{"compound": "Ca3Al2N4 (calcium aluminum nitride)", "space_group": "Pnna", "method": "r2SCAN shifted to the HSE06 gap", "refractive index at 589 nm (along a)": 2.27, "refractive index at 589 nm (along b)": 2.25, "refractive index at 589 nm (along c)": 2.23}
{"compound": "MnPt2Cu", "space_group": "I4/mmm", "method": "r2SCAN", "reflectance (450 nm) [%]": 56, "reflectance (550 nm) [%]": 55, "reflectance (633 nm) [%]": 56, "reflectance (650 nm) [%]": 56}
{"compound": "Cs2Mg3NpF12", "space_group": "R-3m", "method": "r2SCAN+U", "electrons per atom (filled shells, Cs 5p)": 6.0, "band centre from the valence band top (filled shells, Cs 5p) [eV]": -6.06, "electrons per atom (filled shells, Np 6d)": 1.1, "band centre from the valence band top (filled shells, Np 6d) [eV]": -4.38, "electrons per atom (filled shells, Np 5f)": 3.6, "band centre from the valence band top (filled shells, Np 5f) [eV]": -0.81}
{"compound": "CaLa2TiO6", "space_group": "R-3", "method": "r2SCAN", "mean electron effective mass [m_e]": 2.60}